compound & system & functional & B-Ge bond length of the newly formed bond in the product [Å] \\
\hline
H/Ge(110) surface, H-covered everywhere but the reaction site & reaction B2H6(g) → BH3* + BH3(g) (dissociative adsorption) at two bonded surface atoms (bare Ge and bare Ge), lateral cell area of 1.36 nm² & r2SCAN+rVV10 & 2.09 \\